Computed values

We ran PBEsol on a neutral vacant cobalt site (Va_{Co}) in CoFe5 (P4/mmm) (24 atoms per supercell) and found that its density of states within about 0.4 eV of the Fermi level is 0.916 states/eV per atom, its spin polarisation near the Fermi level is 11.32 %, its net spin moment of the cell is 51.17 μB and its largest spin moment on one atom is 2.553 μB.
We ran HSE06 on Ga3La (P63/mmc) and found that its density of states within about 0.4 eV of the Fermi level is 0.244 states/eV per atom.
We ran HSE06 on zirconium substituting for scandium (Zr_{Sc}) (6-fold site) in Cl12Sc7 (R-3) (site fraction 1/14) and found that its density of states within about 0.4 eV of the Fermi level is 0.413 states/eV per atom.
We ran HSE06 on Au2GaY3 (P4/mmm) and found that its density of states within about 0.4 eV of the Fermi level is 0.441 states/eV per atom, its shear modulus (Hill average) is 38.26 GPa, its Young's modulus (Hill average) is 98.96 GPa, its elastic constant C11 is 121.0 GPa, its elastic constant C12 is 56.00 GPa and its elastic constant C13 is 60.28 GPa.
We ran r2SCAN-L on ruthenia (RuO2) (Pa-3) and found that its density of states within about 0.4 eV of the Fermi level is 0.547 states/eV per atom.
We ran HSE06 on CIn2NV4 (P-3m1) and found that its density of states within about 0.4 eV of the Fermi level is 0.522 states/eV per atom.
When a neutral copper-on-germanium antisite (Cu_{Ge}) in Cu5Ge (C2/m) (36 atoms per supercell) is calculated with r2SCAN, the density of states within about 0.4 eV of the Fermi level is 0.299 states/eV per atom.
When neutral interstitial zirconium (Zr_{i}) in ordered Hf0.5Zr0.5C (P-3m1) (36 atoms per supercell) is calculated with r2SCAN+SOC, the density of states within about 0.4 eV of the Fermi level is 0.197 states/eV per atom.
We ran HISS on AsIn2Pd3 (Cmc21) and found that its density of states within about 0.4 eV of the Fermi level is 0.345 states/eV per atom.
We ran HSE06+D3(BJ) on a neutral F interstitial in TaSn2SSe5 (Cm) (27-atom cell) and found that its density of states within about 0.4 eV of the Fermi level is 0.182 states/eV per atom.
When W3Si5C8 (Pm) is calculated with PBEsol, the density of states within about 0.4 eV of the Fermi level is 0.361 states/eV per atom.
We ran vdW-DF3-opt2 on gallium substituting for aluminum (Ga_{Al}) (next to 6 Al, 3 Co, 4 Ir and 1 Rh) in Al4CoIr2Rh (R-3m) (site fraction 1/16) and found that its density of states within about 0.4 eV of the Fermi level is 0.383 states/eV per atom.
We ran GAM on neutral interstitial carbon (C_{i}) in CN5NbTi5 (P3m1) (48 atoms per supercell) and found that its density of states within about 0.4 eV of the Fermi level is 0.397 states/eV per atom.
When gallium substituting for tin (Ga_{Sn}) in Pt4Se10Sn (P-3m1) (site fraction 1/4) is calculated with rVV10, the density of states within about 0.4 eV of the Fermi level is 0.237 states/eV per atom.
We ran r2SCAN on molybdenum substituting for hafnium (Mo_{Hf}) (site 1 of 3) in Hf5Zn (Cmmm) (site fraction 1/30) and found that its density of states within about 0.4 eV of the Fermi level is 0.930 states/eV per atom.
We ran GFN1-xTB (tight binding) on a neutral P-on-Al antisite in AlB3PAs3 (Pm) (32-atom cell) and found that its density of states within about 0.4 eV of the Fermi level is 0.023 states/eV per atom.
We ran HSE06 on potassium substituting for strontium (K_{Sr}) in Ca2Cu2Sr (P4/mbm) (site fraction 1/6) and found that its density of states within about 0.4 eV of the Fermi level is 0.578 states/eV per atom.
We ran PBEsol on Ag substituting for Au in AuCu4Sn3 (Pmm2) (1 in 4) and found that its density of states within about 0.4 eV of the Fermi level is 0.403 states/eV per atom.
We ran r2SCAN+rVV10 on NV8 (P42/mnm) and found that its density of states within about 0.4 eV of the Fermi level is 0.983 states/eV per atom.
When silicon substituting for aluminum (Si_{Al}) (site 1 of 3) in Ag4Al3 (I4mm) (site fraction 1/15) is calculated with mBEEF (remark: doubtful), the density of states within about 0.4 eV of the Fermi level is 0.317 states/eV per atom.
We ran r2SCAN on Co3Fe2Pd3 (P-1) (remark: doubtful: it relaxed to a cell whose proportions differ from the given one's by over 8%) and found that its density of states within about 0.4 eV of the Fermi level is 0.741 states/eV per atom, its spin polarisation near the Fermi level is -64.36 % and its largest spin moment on one atom is 3.106 μB.
We ran r2SCAN on platinum substituting for silver (Pt_{Ag}) (site 1 of 2) in Ag3GaPd12 (P4/mmm) (site fraction 1/6) and found that its density of states within about 0.4 eV of the Fermi level is 1.028 states/eV per atom.
We ran PBEsol on Ir4Mo11Ta (P1) (pair arrangement: intermediate) and found that its density of states within about 0.4 eV of the Fermi level is 1.023 states/eV per atom and its interaction energy of the pair (negative for attraction) is -0.011 eV.
We ran PBEsol on Te substituting for Se in La4PtSeS2 (P2/m) (1 in 4) and found that its density of states within about 0.4 eV of the Fermi level is 0.641 states/eV per atom.